Computed values

When RbK2NpS4 (P2/m) is calculated with hybrid DFT (HSE06), the computed E$_{g}$ is 1.56 eV.
When Y$_{3}$Rh$_{2}$AuZn$_{3}$ (P-62m, No. 189) is calculated with DFT (r2SCAN), the computed E$_{g}$ is 0.00 eV.
When BaCmSi$_{4}$N$_{7}$ (P6$_{3}$mc, No. 186) is calculated with hybrid DFT (HSE06), the computed E$_{g}$ is 3.81 eV.
We ran hybrid DFT (HSE06) on Ge3Se4 (C2/m) and found that its computed E$_{g}$ is 0.00 eV.
When Ba$_{6}$O$_{5}$F (C2/m, No. 12) is calculated with DFT (r2SCAN), the computed E$_{g}$ is 0.00 eV.
We ran hybrid DFT (HSE06) on Fe3InSnS2 (R-3m) and found that its computed E$_{g}$ is 0.00 eV.
When TlCrF$_{3}$ (P4/mbm, No. 127) is calculated with hybrid DFT (HSE06), the computed E$_{g}$ is 2.44 eV.
We ran hybrid DFT (HSE06) on Hf$_{3}$Te$_{2}$ (I4/mmm, No. 139) and found that its computed E$_{g}$ is 0.00 eV.
When CsH$_{3}$F$_{4}$ (R-3c, No. 167) is calculated with hybrid DFT (HSE06), the computed E$_{g}$ is 9.52 eV.
We ran hybrid DFT (HSE06) on Ba(OH)$_{2}$·H$_{2}$O (Pmc2$_{1}$, No. 26) and found that its computed E$_{g}$ is 6.13 eV.
When CrRh$_{2}$O$_{6}$ (P-31m, No. 162) is calculated with hybrid DFT (HSE06), the computed E$_{g}$ is 0.00 eV.
When Fr2ReBr6 (Fm-3m) is calculated with hybrid DFT (HSE06), the computed E$_{g}$ is 2.76 eV.
When Cs$_{2}$Te (Pnma, No. 62) is calculated with r2SCAN+rVV10, the computed E$_{g}$ is 2.36 eV. In the lab, it shows a band gap of 3.3 eV.
When NaMgSbCl$_{6}$ (P-31c, No. 163) is calculated with hybrid DFT (HSE06), the computed E$_{g}$ is 4.24 eV.
When LuBr$_{2}$Cl (C2, No. 5) is calculated with hybrid DFT (HSE06), the computed E$_{g}$ is 5.24 eV.
When YAuSnTe$_{3}$ (Cmcm, No. 63) is calculated with hybrid DFT (HSE06), the computed E$_{g}$ is 0.27 eV.